crystal & symmetry & system & theory & remark & result \\
\hline
GaP & - & tungsten atom occupying a gallium lattice site (W$_\text{Ga}$), net spin 1 μB at charge 0 and 0 μB at charge -1 & DFT-r2SCAN & such barriers missed their lab check, and real ones can be far lower & classical electron capture barrier at charge 0 from the configuration coordinate diagram 1.06 eV; Marcus activation energy for electron capture by the defect in charge state 0 1.04 eV \\
Si & - & tellurium–gold complex (Te$_\text{Si}$–Au$_\text{Si}$), net spin 2 μB at charge +1 and 1 μB at charge 0 & DFT-HSE06 & the spin is unsure; from an extrapolated curve; such barriers missed their lab check, and real ones can be far lower & classical electron capture barrier at charge +1 from the configuration coordinate diagram 0.49 eV; classical hole capture barrier at charge 0 from the configuration coordinate diagram 0.17 eV \\
monoclinic ZrO2 & P21/c & Li on Zr's site, net spin 1 μB at charge -2 and 0 μB at charge -3 & HISS & one charge is never the lowest (negative U); such barriers missed their lab check, and real ones can be far lower & classical electron capture barrier at charge -2 from the configuration coordinate diagram 1.14 eV; Marcus activation energy for electron capture by the defect in charge state -2 1.01 eV \\
monoclinic HfO$_2$ & P2$_1$/c, monoclinic & iridium at an interstitial site (Ir$_\text{i}$), net spin 0 μB at charge +3 and 1 μB at charge +2 & DFT-r2SCAN & a lower electronic state was found; from an extrapolated curve; such barriers missed their lab check, and real ones can be far lower & classical electron capture barrier at charge +3 from the configuration coordinate diagram 0.20 eV \\
InGaZnO4 & P2/m & Ir on Ga's site, with its cations ordered, net spin 0 μB at charge +2 and 1 μB at charge +1 & HISS & such barriers missed their lab check, and real ones can be far lower & classical electron capture barrier at charge +2 from the configuration coordinate diagram 0.15 eV; Marcus activation energy for electron capture by the defect in charge state +2 0.17 eV; classical hole capture barrier at charge +1 from the configuration coordinate diagram 0.03 eV; hole capture barrier from Marcus theory (initial charge state +1) 0.02 eV \\
wurtzite GaN & P63mc & Ru on Ga's site, net spin 1 μB at charge +2 and 0 μB at charge +1 & DFT-r2SCAN & such barriers missed their lab check, and real ones can be far lower & classical electron capture barrier at charge +2 from the configuration coordinate diagram 1.83 eV; Marcus activation energy for electron capture by the defect in charge state +2 1.92 eV; classical hole capture barrier at charge +1 from the configuration coordinate diagram 0.03 eV; hole capture barrier from Marcus theory (initial charge state +1) 0.03 eV \\
alpha-Al$_2$O$_3$ & R$\bar{3}$c, rhombohedral & cobalt at an interstitial site (Co$_\text{i}$), net spin 1 μB at charge 0 and 0 μB at charge -1 & DFT-HSE06 & one charge is never the lowest (negative U); a lower electronic state was found; one vibration describes it poorly; such barriers missed their lab check, and real ones can be far lower & classical electron capture barrier at charge 0 from the configuration coordinate diagram 0.43 eV; Marcus activation energy for electron capture by the defect in charge state 0 0.15 eV \\
β-Si$_3$N$_4$ & - & oxygen at an interstitial site (O$_\text{i}$), net spin 0 μB at charge 0 and 1 μB at charge -1 & DFT-r2SCAN & one charge is never the lowest (negative U); from an extrapolated curve; such barriers missed their lab check, and real ones can be far lower & classical electron capture barrier at charge 0 from the configuration coordinate diagram 0.01 eV; Marcus activation energy for electron capture by the defect in charge state 0 0.01 eV; classical hole capture barrier at charge -1 from the configuration coordinate diagram 0.05 eV; hole capture barrier from Marcus theory (initial charge state -1) 0.13 eV \\
InP & - & iridium atom occupying an indium lattice site (Ir$_\text{In}$), net spin 1 μB at charge +1 and 2 μB at charge 0 & DFT-r2SCAN & the spin is unsure; from an extrapolated curve; such barriers missed their lab check, and real ones can be far lower & classical electron capture barrier at charge +1 from the configuration coordinate diagram 0.17 eV; classical hole capture barrier at charge 0 from the configuration coordinate diagram 0.34 eV \\
AlN & - & germanium atom occupying a nitrogen lattice site (Ge$_\text{N}$), net spin 2 μB at charge +1 and 1 μB at charge 0 & DFT-r2SCAN & from an extrapolated curve; such barriers missed their lab check, and real ones can be far lower & classical electron capture barrier at charge +1 from the configuration coordinate diagram 1.96 eV; classical hole capture barrier at charge 0 from the configuration coordinate diagram 0.53 eV \\
bixbyite In$_2$O$_3$ & - & aluminum atom occupying an indium lattice site (Al$_\text{In}$), on the In site with 6 O neighbours at a mean 2.19 Å, net spin 1 μB at charge +1 and 0 μB at charge 0, in a metastable form at charge 0 & DFT-r2SCAN & such barriers missed their lab check, and real ones can be far lower & classical electron capture barrier at charge +1 from the configuration coordinate diagram 0.04 eV \\
GaAs & - & platinum atom occupying a gallium lattice site (Pt$_\text{Ga}$), net spin 0 μB at charge -1 and 1 μB at charge -2 & DFT-r2SCAN & the spin is unsure; a lower electronic state was found; such barriers missed their lab check, and real ones can be far lower & classical electron capture barrier at charge -1 from the configuration coordinate diagram 0.04 eV; Marcus activation energy for electron capture by the defect in charge state -1 0.04 eV \\